First-principles data

| Compound | Case | Method | Remark | Mean reaction energy per molecule [eV] |
|---|---|---|---|---|
| bare TiN(100) surface | full inhibitor layer of benzoic acid (bound by PhCOOH → C7H5O2* + ½ H2), 1.78 nm² cell, 5.6 molecules per nm² | optB88-vdW//r²SCAN+rVV10 | r2SCAN+rVV10 missed its lab check on layers' densities and losses; its electronic state is in doubt | -2.62 |
| amorphous HfO2 with 6.7 OH per nm² | full inhibitor layer of (dimethylamino)dimethyl(3,3,3-trifluoropropyl)silane (bound by SiMe2(C2H4CF3)(NMe2) + H* → SiC5H10F3* + C2H7N), 1.19 nm² cell, 1.7 molecules per nm² | HSE06-D3(BJ)//r²SCAN+rVV10 | r2SCAN+rVV10 missed its lab check on layers' densities and losses; one patch of a glass that a learned potential made | -1.36 |
| Si0.5Ge0.5(100) with OH on each dimer's Si and H on its Ge, on alternate sides of the row | full inhibitor layer of aniline (bound by aniline → C6H6N* + H*, opening a bond of the surface), 1.22 nm² cell, 3.3 molecules per nm² | HSE06-D3(BJ)//r²SCAN+rVV10 | r2SCAN+rVV10 missed its lab check on layers' densities and losses; this layer may not form | -0.66 |
| clean (10-10) facet of Ru | full inhibitor layer of butanethiol (bound by BuSH → C4H9S* + ½ H2), 0.92 nm² cell, 6.5 molecules per nm² | optB88-vdW//r²SCAN+rVV10 | r2SCAN+rVV10 missed its lab check on layers' densities and losses; its electronic state is in doubt | -2.09 |
| bare cubic TaN(100), distorted | full inhibitor layer of trimethoxy(propyl)silane (bound by Si(nPr)(OMe)3 → SiC6H15O3* + ½ H2), 1.54 nm² cell, 1.3 molecules per nm² | optB88-vdW//r²SCAN+rVV10 | r2SCAN+rVV10 missed its lab check on layers' densities and losses; its electronic state is in doubt | -2.62 |